First-principles data

Q: What does r2SCAN+rVV10 on rev-vdW-DF2 geometries give for an ordered monolayer of the carboxylic acid C8H8O2 (R-COOH → RCOO* + H*, R = benzyl, H* on a surface anion) on bare wurtzite ZnO(10-10) (2.39 molecules per nm², 2 per cell) (remark: not checked against measurements)?
A: The reaction energy per molecule relative to the uncoated surface and gas-phase molecules (negative = favorable) is -3.17 eV.

Q: What does transition-state theory on RPBE with r2SCAN+rVV10's prefactor give for one Co atom adsorbed on two Pd monolayers grown pseudomorphically on Mo(110) (remark: not checked against measurements; probably depends on the cell's size; the added element's arrangement is assumed; the prefactor is assumed, and may be tenfold off)?
A: The exchange rate per path with a surface atom at 25 °C is 4.4 s⁻¹, the exchange rate per path with a surface atom at 100 °C is 1100 s⁻¹, the exchange rate per path with a surface atom at 250 °C is 590000 s⁻¹ and the exchange rate per path with a surface atom at 400 °C is 1.9e+07 s⁻¹.

Task: estimate the PBEsol on r2SCAN+rVV10 geometries result for a free-standing ZrO₂ slab (parent phase: monoclinic P21/c, orientation: (001), cation layers: 6) (2×1 cell, bare, doped with 1 La for Zr and 1 F for O per 54 Å² cell, dopants in the outermost cation layer) (remark: not checked against measurements).
Answer: solution energy of lanthanum for host + hexagonal La₂O₃ + HF → La-doped host + monoclinic ZrO₂ + H₂O -2.247 eV per La and vacuum-level step change ΔΔE_vac (doped minus undoped, dopant side minus opposite side) -1.36 eV

Task: estimate the RPBE//rev-vdW-DF2 result for the reaction (CH3)2NNH2* → N(CH3)2* + NH2* on Ir(111) precovered with 2.9 CH2CHCH2 per nm² (1.03 nm² cell) (remark: the layer rearranges into a higher form than its reference, and a lower one may exist).
Answer: ETS(covered) − ETS(clean), both relative to the gas phase 1.54 eV

Q: What does r2SCAN+rVV10 give for the etch step (*N)2(*NH)SiCl + HCl(g) → (*N)(*NH)SiCl2 + *NH (HCl breaking the Si-N back bond (to *N)) on (0001)-oriented β-Si₃N₄ capped with Cl and NH at respective areal densities of 6.0 and 6.0 per nm² (1.50 nm² cell) (remark: the product is barely a minimum)?
A: The ZPE correction to ΔE_rxn (product relative to separated reactants) is 0.14 eV.

Task: estimate the r2SCAN+rVV10 result for one He atom on free-standing graphene with a divacancy rebuilt as three pentagons and three heptagons (at the transition state for passing through).
Answer: frozen-sheet ν̃_harm of the highest guest mode 1554 cm-1, ω_harm of the guest (2nd highest mode, fixed sheet) 1216 cm-1 and ν‡ along the reaction coordinate (sheet held fixed) 725 cm-1

Q: What does PBE0-D3(BJ)//ωB97X-D3(BJ) give for the gas-phase ligand exchange Sc(Me-amd)3 + BH3 → ScH(Me-amd)2 + BH2N(C(CH3)(NCH3))(CH3) (Me-amd: N,N'-dimethylacetamidinate) (remark: not checked against measurements; a lower saddle may exist)?
A: The relative enthalpy ΔH of the singlet TS in step 1 of 2 at 298 K (separated reactants as zero) is -10.3 kJ/mol.

Task: estimate the HSE06 result for regular O site near the interface between amorphous InGaZn₄O₇ and amorphous Al₂O₃ on top of it (3.0 Å into the amorphous Al2O3 from interface 1, total charge +1, reaction: O-H → H on another O, sought towards the channel's middle) (remark: one path at one site in one model; the top is that of the reactants' approach, before the bond breaks; not checked against measurements).
Answer: forward energy barrier 0.25 eV and ETS − EFS 1.60 eV